First-principles data

Hf₂Te [P6₃/mmc] / r²SCAN / bulk modulus 106 GPa
Er₃GaS₆ [Cmc2₁] / r²SCAN / bulk modulus 73 GPa